Calculated properties

[transition-state theory on rev-vdW-DF2//r2SCAN+rVV10 (no better than guessing on published processes)] bare TiN(100) against amorphous SiO₂ terminated by 4.1 OH per nm², initial uptake of RuO4 after the inhibitor trichloro(propyl)silane (100 Pa; a layer with a one-molecule gap in each cell wherever it stays), precursor at 10 Pa (remark: this method missed its lab check on sticking probabilities; first steps on ideal surfaces, not a film's selectivity; one patch of a glass that a learned potential made; the limits are for a further step that takes 1 s or no time; the slab has a lower form; this approach missed its lab check on selectivity; uptake on TiN(100) may be too high): lower limit of lg(r_TiN(100)/r_SiO₂) at 150 °C = 12.2, lower limit of lg(r_TiN(100)/r_SiO₂) at 250 °C = 10.7, lower limit of lg(r_TiN(100)/r_SiO₂) at 350 °C = 9.6, log10(r_TiN(100)/r_SiO₂) upper bound (150 °C) = 24.7, log10(r_TiN(100)/r_SiO₂) upper bound (250 °C) = 23.1, log10(r_TiN(100)/r_SiO₂) upper bound (350 °C) = 21.9